First-principles data

Q: What does HISS give for extra Cu atom at an interstitial site near the amorphous SiO2/amorphous InGaZnO4 interface (0.2 Å inside a-InGaZnO4 from interface 2, O coordination number 4 (q = +3) and 2 (q = +1)) (remark: one site in one model; one charge is only metastable; the glass itself may hold the carrier; not converged with the cell's size)?
A: The transition level above valence band of amorphous InGaZnO4 (+3/+2) is -0.17 eV.

Task: estimate the HSE06 result for Sn_Ga with added F near the a-Al2O3/a-InGaZnO4 interface (within non-crystalline InGaZnO4, 0.6 Å from interface no. 1) (remark: one site in one model; the glass itself may hold the carrier; the passivant doesn't stay bonded at the defect; includes a wider rearrangement of the stack; involves a charge at which the stack's own anions bond to each other; its depth differs with its charge; this method missed its lab check).
Answer: transition level above valence band of amorphous InGaZnO4 (+2/0) 0.28 eV